DFT results

Crystal; Symmetry; Case; Functional; Remark; Result
bare Mo(110); -; "MoO2Cl2 adsorbed on a full inhibitor layer of ethanethiol (bound by EtSH → C2H5S* + ½ H2; 5.9 per nm²), less one molecule per cell,, 1.54 nm² cell, gas at 10 Pa"; transition-state theory on rev-vdW-DF2//r2SCAN+rVV10; "not checked against measurements; it binds more strongly between the inhibitors; the adsorbed precursor is ionized, so this holds only at about one per cell; with estimated vibrations"; log10 θ_eq of the intact molecule at 400 °C, neglecting reactions -6.7
Co(C2H3N3)(H2O)5²⁺ (aq); -; "octahedral, quartet, ligand bound by 1 ring N, protonated at ring N; ligand, in any protonation state: 1,2,4-triazole"; ωB97M-V/SMD//B3LYP-D4 with no outer waters; -; "q_IAO(Co) 1.43 e; intrinsic atomic orbital charge on the 1,2,4-triazole ligand 0.13 e; average H2O ligand charge (IAO) 0.09 e; intrinsic atomic orbital (IAO) charge of the most positive hydrogen 0.434 e; spin population at the Co center 2.79"
sublimation 2 Al(tmeda)H3(s) → Al2C12H38N4(g); -; chain structure, space group P21/c, 4 formula units per primitive cell; PBE0-D4//rev-vdW-DF2; the same calculation in rev-vdW-DF2 missed its lab check on differences between like compounds; "ΔE_sub (static, no vibrations) 158.5 kJ mol⁻¹; heat of sublimation at 298 K 152.4 kJ mol⁻¹"
bare Cu(111); -; ordered monolayer of the sulfonic acid C6H6O3S (R-SO3H → RSO3* + ½ H2, R = phenyl), 5.21 molecules per nm², 2 per cell; rev-vdW-DF2; "this kind of calculation missed its lab check; such changes were mostly too negative"; coating-induced work function change -1.89 eV
clean W(110) surface; -; "tetrakis(dimethylamido)hafnium adsorbed on a full inhibitor layer of 3-hexyne (bound by hexyne → C6H9* + ½ H2; 3.4 per nm²), less one molecule per cell,, 1.48 nm² cell"; optB88-vdW//r2SCAN+rVV10; not checked against measurements; molecular adsorption energy (negative if bound) -1.06 eV
monoclinic ZrO2; P21/c; Sr on Zr's site; r²SCAN; -; "Bader charge on Sr for defect charge state q = 0 1.58 e; Bader charge on Sr for defect charge state q = -2 1.57 e"
gas-phase dissociative ionization e⁻ + Mn(MeCp)(CO)2 → Mn(CO)2⁺ + MeCp + 2 e⁻; -; -; ωB97M-V//ωB97X-D3(BJ); "not checked against measurements; a ground state's spin is unsure"; thermodynamic threshold energy at 0 K 9.86 eV
the gas-phase reaction BiH2(CF3) → BiH + CHF3; -; -; PBE0-D3(BJ); "not checked against measurements; spin-orbit coupling is treated only roughly"; "reaction enthalpy ΔH_r at T = 298 K -31.4 kJ mol⁻¹; reaction entropy at 298 K and 1 bar 124 J/(mol K)"
CpH adsorbed on Ru(0001); -; -; optB88-vdW//rev-vdW-DF2; the same calculation in rev-vdW-DF2 missed its lab check on binding energies; "adsorption Gibbs free energy ΔG_ads(T, p) at T = 200 °C and p = 10 Pa, harmonic approximation -0.89 eV; adsorption Gibbs free energy ΔG_ads(T, p) at T = 300 °C and p = 10 Pa, harmonic approximation -0.62 eV; adsorption Gibbs free energy ΔG_ads(T, p) at T = 400 °C and p = 10 Pa, harmonic approximation -0.34 eV"
Cu substituting for one Si atom at a depth of 1.6 Å in Ni/Si-terminated NiSi(010); -; axes b < a < c; BEEF-vdW on rescaled rev-vdW-DF2 geometries; the same calculation in rev-vdW-DF2 missed its lab check on pure metals; "substitution energy of Cu for Si relative to bulk Cu and bulk Si 1.13 eV; segregation energy E_seg with respect to the same type of site at a depth of 5.0 Å (negative if this site is favoured) -0.05 eV"
gaseous ScH2(OH); -; name: dihydrido(hydroxo)scandium; binary-encounter-Bethe (BEB) theory on Hartree-Fock orbitals with an ωB97M-V threshold; "not checked against measurements; Hartree-Fock's electronic state may differ from DFT's"; "total electron-impact ionization cross section at 10 eV 0.0577 Å²; total electron-impact ionization cross section at 12 eV 0.563 Å²; total electron-impact ionization cross section at 15 eV 1.61 Å²; total electron-impact ionization cross section at 20 eV 3.20 Å²; total electron-impact ionization cross section at 30 eV 5.08 Å²; total electron-impact ionization cross section at 50 eV 6.31 Å²"
AlN; -; nearest-neighbor Vac_Al–O_N pair, charge -2, atom: Al with 1 O at 1.82 Å and 3 N at 1.87 to 1.89 Å, 1.8 Å from the defect; r²SCAN; -; "ground-state Bader charge of Al 2.41 e; Δq_Bader(Al) relative to the pristine bulk 0.01 e"
splitting of chemisorbed AlClF into adsorbed AlCl and a fluorine adatom on Al-terminated Al3Ti(110); -; -; harmonic transition-state theory on RPBE//rev-vdW-DF2; -; "decadic logarithm of the forward rate coefficient in s⁻¹ at 200 °C 7.2; decadic logarithm of the forward rate coefficient in s⁻¹ at 300 °C 8.2; decadic logarithm of the forward rate coefficient in s⁻¹ at 400 °C 8.9; log10 of the site-normalized backward rate constant in s⁻¹ at unit coverages, 300 °C 11.8"
CH3CNCH3* → CH3NCCH2* + H* on the Sc/Si-terminated ScSi(010) surface (lattice constants c < a < b); -; -; harmonic transition-state theory on rev-vdW-DF2; this method missed its lab check on barriers; log10 of the site-normalized backward rate constant in s⁻¹ at unit coverages, 300 °C 3.8
La-doped HfO2/SiO2/Si(001); -; mean line of the regular Si atoms inside the amorphous SiO2 on the channel's lower face in a stack; PBEsol ΔSCF on HSE06 geometries; "one small model of the interface; the frozen core made Si's shifts 12% too large in test molecules; includes this model's interface dipole"; ΔBE(Si 2p) vs. the mean in the Si interior 3.37 eV
PtGe; Pnma; slip by [010] on (001), between atomic planes 1.07 Å apart, axes b < a < c; r²SCAN; -; magnitude of the slip vector 3.714 Å
CCN(ads) → CN(ads) + C(ads) on θ-CuAl2(001) with Al termination; -; -; harmonic transition-state theory on r2SCAN+rVV10//rev-vdW-DF2; "the same calculation in rev-vdW-DF2 missed its lab check on barriers; the surface itself rearranges"; "decadic logarithm of the forward rate coefficient in s⁻¹ at 200 °C -8.1; decadic logarithm of the forward rate coefficient in s⁻¹ at 300 °C -4.4; decadic logarithm of the forward rate coefficient in s⁻¹ at 400 °C -1.7"
gaseous InMe2(SMe); -; name: (methanethiolato)dimethylindium; ωB97X-D3(BJ); -; ZPE 3.004 eV
MoCl5 on clean Ge(100)-p(2×2) with buckled dimers; -; coverage 0.78 per nm², intact; HSE06-D3//r2SCAN+rVV10; the same calculation in r2SCAN+rVV10 missed its lab check; adsorption energy, defined as E(adsorbate/surface) − E(surface) − E(free adsorbate) -3.92 eV
reaction Mo((CH3)3CNH)(NH2)* + H* → Mo(NH2)* + (CH3)3CNH2* on Mo/N-terminated β-Mo2N(001); -; -; harmonic transition-state theory on r2SCAN+rVV10//rev-vdW-DF2; "the same calculation in rev-vdW-DF2 missed its lab check on barriers; the program warned about an electronic state; only an estimate, as no saddle converged"; "log10 of the forward rate constant in site⁻¹ s⁻¹ at 200 °C and unit coverages -7.3; log10 of the forward rate constant in site⁻¹ s⁻¹ at 300 °C and unit coverages -3.7; log10 of the forward rate constant in site⁻¹ s⁻¹ at 400 °C and unit coverages -1.2"
acetic acid adsorbed on fluorinated monoclinic HfO2(-111), with 18.3 F per nm²; -; coverage 0.76 per nm², intact; r2SCAN+rVV10; "the surface is metastable, as it has a lower form; a bond of the surface opens"; "Bader charge on the adsorbate (net, positive for electron loss) 0.10 e; shift in the local vacuum level above the surface upon adsorption -0.75 eV"
zinc-blende InAs; F-43m; Y on In's site, neutral; r²SCAN; the host's gap nearly or wholly closes in this functional; Y–As bond-stretching force constant (4 nearest As neighbours) 5.8 eV/Å²
an isolated pair of neutral Xe and Au atoms; -; lowest electronic state found, relative to the separate atoms; scalar-relativistic LDA; not checked against measurements; "V(r = 0.9 Å) 556.7 eV; V(r = 1 Å) 351.4 eV; V(r = 1.1 Å) 223.3 eV; V(r = 1.2 Å) 143.0 eV; V(r = 1.3 Å) 92.37 eV; V(r = 1.4 Å) 60.02 eV"
step in which adsorbed NH2 and adsorbed O react to give adsorbed NH and adsorbed OH on Ir(111); -; -; harmonic transition-state theory on rev-vdW-DF2; this method missed its lab check on barriers; "log10 of the forward rate constant in site⁻¹ s⁻¹ at 200 °C and unit coverages 3.0; log10 of the forward rate constant in site⁻¹ s⁻¹ at 300 °C and unit coverages 4.8; log10 of the forward rate constant in site⁻¹ s⁻¹ at 400 °C and unit coverages 6.0; log10 of the site-normalized backward rate constant in s⁻¹ at unit coverages, 300 °C 4.7"